r2SCAN run on interstitial O in a TiN(001)/m-HfO₂(010)/TiN(001) stack, 2.3 angstrom beneath interface no. 1 within the electrode, 9.4×10¹³ per square centimetre (remark: one site in one model; the defect moves or rebonds away from this site; not checked against measurements) finished: formation energy at the metal gate Fermi level, chemical potential from O₂ molecules = 0.09 eV
LAK run on N on O's site in a stack of monoclinic HfO2(010) between Mo(110) electrodes with 5.6 more O per nm², 9.9 Å from the electrode's outer plane at interface 1, in the monoclinic HfO2, at a site bonded to 3 Hf, 9.4×10¹³ per cm² (remark: one site in one model; not checked against measurements) finished: defect formation energy at the electrode Fermi level, referenced to N₂ and O₂ molecules = 3.84 eV